Simulation summary

AuZnInSe3 in Cc, P1 order with 71% unlike pairs
functional: PET-OMAD-S (machine-learned potential)
average volume per atom: 25.4 Å³ per atom

černýite (copper cadmium tin sulphide), +0.5% uniaxial strain parallel to [110]
functional: PBEsol
strain energy per atom: 0.134 meV per atom
axial stress under uniaxial loading (tensile positive): 0.393 GPa

FeNiSn in #216
functional: PET-OMat-S (machine-learned potential)
bulk modulus B: 111 GPa

Li2InICl2 in I-42m
functional: PBEsol
remark: without LO-TO splitting
ω_max(Γ): 396 cm^-1

BaNbS3 in #221, under biaxial strain of +1.5% in the (001) plane
functional: HSE06
theoretical band gap E_g: 0.00 eV

ordered Ga0.375Al0.625P0.125As0.875 in #160, external pressure of 1.5 GPa
functional: PBEsol
theoretical band gap E_g: 1.13 eV

ordered In0.25Ga0.75TlSe2 in #156, under biaxial strain of -0.5% in the (0001) plane
functional: rev-vdW-DF2
strain energy per atom: 0.371 meV per atom
average in-plane normal stress (+ tensile, − compressive): -0.359 GPa

orthorhombic diantimony trisulfide, +0.75% uniaxial strain parallel to [001]
functional: rev-vdW-DF2
electron effective mass m*: 0.44 m0

Ti3NiGe2Si2 in #25
functional: PBEsol
density of states within about 0.2 eV of the Fermi energy: 0.571 states/eV per atom

Sc3Tl in #221
functional: MACE-MPA-0 (machine-learned potential)
formation energy from the elements: -0.20 eV per atom

CoCuAl2 in #123, at the lattice parameters of RuCuAl2
functional: PBEsol
density of states within about 0.2 eV of the Fermi energy: 0.384 states/eV per atom
average band velocity magnitude at E_F: 5.762 10⁵ m/s
spin polarisation near the Fermi level: -13.28 %
highest spin moment of any atom: 0.639 μ_B

AuPSe2 in #6
functional: PBEsol+D3
theoretical band gap E_g: 0.00 eV

CrAu2Ni in #119, -3.6% uniaxial deformation along [110], cell otherwise fixed
functional: PBEsol
net magnetization: 0.00 Bohr magnetons per atom

Y4SnAsS2 in P2/m
functional: r2SCAN
average As-site bond length (6 nearest neighbors): 2.895 angstrom

Cs2TaOCl5 in #107
functional: MACE-MPA-0 (machine-learned potential)
remark: without LO-TO splitting
ω_max(Γ): 889 cm^-1

Hf4CN3 in Cmmm
functional: HSE06
density of states within about 0.2 eV of the Fermi energy: 0.216 states/eV per atom

PbZnSSe in #160
functional: LDA
theoretical band gap E_g: 0.30 eV

Ag2SnSbSe4 in #10
functional: PBEsol
density of states within about 0.2 eV of the Fermi energy: 0.220 states/eV per atom

LaRu12B6 in #166
functional: OFR2
remark: doubtful: it includes the strain energy of another functional's geometry
formation energy from the elements: -0.25 eV per atom

Sn4S3Se in Pmm2
functional: r2SCAN+rVV10
ρ: 5.491 g/cm3
mean NN distance: 2.606 angstrom
cell parameter a: 4.113 angstrom
b lattice parameter: 4.119 angstrom
c lattice constant: 11.60 angstrom
average Sn-site bond length (5 nearest neighbors): 2.861 angstrom

Fe5CoZn2 in #55
functional: PBEsol
theoretical band gap E_g: 0.00 eV

Zr3GeO8 in #121, -0.8% uniaxial strain parallel to [001]
functional: HSE06
theoretical band gap E_g: 5.74 eV

CsNbS2 in #187
functional: MS2
average volume per atom: 22.5 Å³ per atom

Ca3IrO6 in #225
functional: AM05
spin polarisation near the Fermi level: 4.16 %
highest spin moment of any atom: 0.548 μ_B